Calculated properties

Sb3AsSe3 (R3m), -2.4% uniaxial strain along [1-100] by r2SCAN+rVV10 → E_strained − E_unstrained 1.330 meV/atom, uniaxial stress σ (positive in tension) -0.566 GPa
K2NiF4-type Sr2ZrO4, -4.5% biaxial strain in the (001) plane, other dimensions held by rigid-ion Morse (force field) → E_strained − E_unstrained 83.10 meV/atom, average in-plane normal stress (+ tensile, − compressive) -21.56 GPa
ordered TiSi0.5Ge1.5 (C222), +1% biaxial strain in the (001) plane by MACE-MPA-0 (machine-learned potential) → E_strained − E_unstrained 2.524 meV/atom, average in-plane normal stress (+ tensile, − compressive) 2.536 GPa
Zn2Sn3O8 (P6_3mc), -3% biaxial strain in the (0001) plane by SevenNet-0 (machine-learned potential) → E_strained − E_unstrained 20.77 meV/atom, average in-plane normal stress (+ tensile, − compressive) -8.897 GPa
MoTe2, nanosheet, +2.4% biaxial strain in its plane by PET-OMat-S (machine-learned potential) → E_strained − E_unstrained 13.04 meV/atom, avg. in-plane σ_2D (tension > 0) 2.271 N/m
Na2Ag3Cl5 (C2/m), -1% biaxial strain in the (100) plane by SevenNet-l3i5 (machine-learned potential) → E_strained − E_unstrained 0.576 meV/atom, average in-plane normal stress (+ tensile, − compressive) -0.416 GPa
In2GaAlN4 (Pm), +1% biaxial strain in the (010) plane by GFN1-xTB (tight binding) → E_strained − E_unstrained 1.419 meV/atom, average in-plane normal stress (+ tensile, − compressive) 1.534 GPa
ordered In0.25Ga0.75P (Cm), +1.2% biaxial strain in the (100) plane by PET-MAD-S 1.6 (machine-learned potential) → E_strained − E_unstrained 3.074 meV/atom, average in-plane normal stress (+ tensile, − compressive) 1.910 GPa
Sr2NbTiO6 (P4/mmm), +3% biaxial strain in the (110) plane, other dimensions held by PET-OMAD-S (machine-learned potential) → E_strained − E_unstrained 26.81 meV/atom, average in-plane normal stress (+ tensile, − compressive) 10.75 GPa
KTaO3 (Pm-3m), +0.8% biaxial strain in the (001) plane by PBE → E_strained − E_unstrained 2.310 meV/atom, average in-plane normal stress (+ tensile, − compressive) 3.534 GPa
In3Ga2AlSb6 (Cm), +1.5% biaxial strain in the (001) plane by MACE-MPA-0+D3(BJ) (machine-learned potential) → E_strained − E_unstrained 4.348 meV/atom, average in-plane normal stress (+ tensile, − compressive) 1.438 GPa
TiSe (Pnma), +2.4% uniaxial strain along [100] by SevenNet-0 (machine-learned potential) → E_strained − E_unstrained 2.079 meV/atom, uniaxial stress σ (positive in tension) 1.677 GPa
α-ThSi2-type SrSi2, +1.5% biaxial strain in the (001) plane by PET-OMAD-S (machine-learned potential) → E_strained − E_unstrained 3.164 meV/atom, average in-plane normal stress (+ tensile, − compressive) 1.491 GPa
α-quartz BeF2, +1.5% shear strain between [11-20] and [0001] by MACE-MPA-0+D3(BJ) (machine-learned potential) → E_strained − E_unstrained 0.275 meV/atom, shear stress τ 0.498 GPa
Li8HfO6 (R-3), -2.4% biaxial strain in the (11-20) plane by PBEsol → E_strained − E_unstrained 7.129 meV/atom, average in-plane normal stress (+ tensile, − compressive) -5.383 GPa
ordered W0.5Mo0.5STe (P-6m2), -0.8% biaxial strain in the (10-10) plane by rev-vdW-DF2 → E_strained − E_unstrained 0.787 meV/atom, average in-plane normal stress (+ tensile, − compressive) -0.791 GPa
ordered Mg0.5Zn0.5O (Pm), +1.5% shear strain between [001] and [010] by rigid-ion Morse (force field) → E_strained − E_unstrained 0.245 meV/atom, shear stress τ 0.440 GPa
YTlBr4 (Cmmm), +2.25% uniaxial strain along [001] by LDA → E_strained − E_unstrained 1.402 meV/atom, uniaxial stress σ (positive in tension) 0.597 GPa
TiO2 (P3221), +1.6% biaxial strain in the (0001) plane, other dimensions held by PBE+D2 → E_strained − E_unstrained 4.379 meV/atom, average in-plane normal stress (+ tensile, − compressive) 2.466 GPa
β′-AgZn, +2.25% uniaxial strain along [110], other dimensions held by MACE-MPA-0 (machine-learned potential) → E_strained − E_unstrained 3.218 meV/atom, uniaxial stress σ (positive in tension) 2.740 GPa
Ga2AlN3 (P3m1), +1.6% uniaxial strain along [0001] by LDA → E_strained − E_unstrained 3.350 meV/atom, uniaxial stress σ (positive in tension) 6.188 GPa
AlFeP2S6, nanosheet, +2.4% uniaxial strain along a shortest lattice vector by PET-OMat-S (machine-learned potential) → E_strained − E_unstrained 3.881 meV/atom, uniaxial membrane stress (negative in compression) 1.694 N/m
ordered Si0.5Ge0.5 (R3m), +0.8% biaxial strain in the (0001) plane by PBEsol → E_strained − E_unstrained 1.605 meV/atom, average in-plane normal stress (+ tensile, − compressive) 1.495 GPa
La2TaAsO8 (Cm), -3% biaxial strain in the (001) plane, other dimensions held by PBEsol (remark: doubtful) → E_strained − E_unstrained 23.40 meV/atom